DFT results

Formula, Space group, Method, Formation energy [eV/atom]
hexagonal Ni2OCN2, "P-6m2, no. 187", r2SCAN+rVV10, -0.4
orthorhombic Fe2CsTe3, "Cmcm, no. 63", r2SCAN+rVV10, -0.5